DFT results

aluminium nitride (AlN), antisite aluminum on the nitrogen sublattice, charge +1, spin 3/2, about C3v symmetry, nucleus: Al with 4 N at 1.85 to 1.95 Å and 1 Al at 2.61 Å, 4.58 Å from the atom with the most spin, mean of 3 alike | HSE06 (remark: the isotropic part lacks core polarization) | principal ²⁷Al hyperfine coupling of smallest magnitude 4.52 MHz | intermediate-magnitude principal value of the ²⁷Al hyperfine tensor 4.75 MHz | principal ²⁷Al hyperfine coupling of largest magnitude 6.78 MHz
theta-aluminum(III) oxide, aluminum vacancy defect, charge +2, spin 3/2, on the Al site with 4 O at a mean 1.77 Å, about C1 symmetry, nucleus: Al with 6 O at 1.85 to 2.00 Å, 1.9 Å from the atom with the most spin, mean of 2 alike | HSE06 (remark: a lower, rearranged state exists; the state is in doubt; the ground state is unsure; the isotropic part lacks core polarization) | principal ²⁷Al hyperfine coupling of smallest magnitude -7.10 MHz | intermediate-magnitude principal value of the ²⁷Al hyperfine tensor -8.21 MHz | principal ²⁷Al hyperfine coupling of largest magnitude -8.36 MHz